First-principles data

Sc5Co4Sn [P4/mmm], (110) surface, 8.7 Å film by HSE06 (remark: doubtful) → largest spin moment on one atom 1.596 μB
K3Ta2FeO9 [P-3m1] by r2SCAN+rVV10 → largest spin moment on one atom 2.380 μB
MgMnBi₂S₄Cl₂ [C2/m] by PBEsol (remark: not the ground state) → largest spin moment on one atom 4.195 μB
CaMn₂NAs [Cmcm] by GAM → largest spin moment on one atom 3.618 μB